{"formula": "orthorhombic CoIr3Ru2", "sg": "Amm2, no. 38", "case": "-1% [100] uniaxial strain", "xc": "DFT (PBEsol)", "largest Ir–ligand distance in the first coordination shell [Å]": 2.763, "mean ε_trans [%]": 0.268}